RbAgO (I4/mmm, #139) was studied in DFT (PBE), where its mass density equals 4.53 g/cm³, its energy above the convex hull of competing phases equals -94 meV/atom and its E_coh equals 2.92 eV/atom.
Within DFT (r2SCAN), BeO (Cmc2₁, #36) is found to have a mass density of 3.00 g/cm³, an energy above the convex hull of competing phases of 10 meV/atom and an E_coh of 6.29 eV/atom. In experiments on BeO (P63mc), the density is 3.025 g/cm³ (given as relative density) and the cohesive energy is 283 kcal/mol (four-coordinate structure).
NaCrTe3 (Cmcm) was studied in DFT (PBE), where its mass density equals 4.84 g/cm³, its E_coh equals 2.79 eV/atom and its density of states at the Fermi level equals 0.36 per eV per atom.
AlHfTaO6 (P-1) was studied in DFT (PBE), where its mass density equals 7.94 g/cm³ and its E_coh equals 7.12 eV/atom.
Within r2SCAN+U+rVV10, VReBr₆ (P4₂/m, #84) is found to have a mass density of 5.17 g/cm³ and an energy above the convex hull of competing phases of 29 meV/atom.
Within DFT (r2SCAN), pyrochlore TlTaO₃ is found to have a mass density of 9.50 g/cm³ and an E_coh of 6.19 eV/atom.
Within DFT (r2SCAN), MnTaN2 (Cmcm) is found to have a mass density of 10.56 g/cm³, an E_coh of 6.10 eV/atom and a density of states at the Fermi level of 0.131 per eV per atom.
Within DFT (PBE), ZrTaRu₂ (Fm3̄m, #225) (spin-unpolarized) is found to have a mass density of 11.82 g/cm³, an E_coh of 7.43 eV/atom and a density of states at the Fermi level of 0.87 per eV per atom.